crystal	case	method	result
AlN(10-10) with all top-layer Al and N atoms singly terminated by NH2 and H, respectively	etch step *Al + *NH2 + HI(g) → *Al-I + NH3(g) (HI turning NH2 into NH3), 0.93 nm² supercell	r2SCAN+rVV10	zero-point energy correction to the reaction energy from separated reactants to separated products 0.10 eV
Si(100)-(2×1), with one F on each dimer atom	etch step F(g) → F (on the site's own Ge), with the surface's Si-Si and Ge-F parted, and Si-F formed (the first reaction of F• near the Ge-Si back bond of (*Si)GeF3; once the site has reacted with 2 F2; Ge in place of the reacting Si atom), 1.18 nm² cell	r2SCAN+rVV10	ZPE(product) − ZPE(separated reactants) 0.06 eV